crystal, space group, theory, cell volume per atom [Å^3/atom]
BaSrPtAg, F-43m, r2SCAN, 28.4